Simulation summary

Calculations on the (001) surface of Pt15AlSn4 [P4/mmm] with r2SCAN yield a γ_surf of 1.79 J m-2. Calculations on ScZr2Te4 [C2/m] with r²SCAN+rVV10 yield a volume of 27.5 Å³ per atom. Calculations on Mo₁₅VFeMg₇O₅₆ [#1] with r²SCAN+U (remark: the magnetic order is undecided) yield a magnetic moment per atom of 0.06 μ_B/atom. Calculations on ZnMg₂O₃ [#71] with HSE06 yield a calculated minimum direct band gap of 5.44 eV. With DD-r²SCANH with spin-orbit coupling, we obtain for Ga₂CuAsSe₂ [#119] a calculated energy gap of 0.72 eV. Calculations on Hf5Sn2 [R-3m] with r2SCAN yield a formation energy per atom of -0.20 eV/atom. Calculations on Nb₃Sc₁₁O₂₄ [#1] with r2SCAN yield a volume of 11.4 Å³ per atom. Calculations on Fe₂Mg₂Ge₂N [#12] with r2SCAN yield a volume of 14.6 Å³ per atom.